* Ca2VH6 (Fm-3m, cubic): DFT-r2SCAN Curie–Weiss θ -128 K
* Gd3ScO6 (Cmc21, orthorhombic): DFT-r2SCAN Curie–Weiss θ -21 K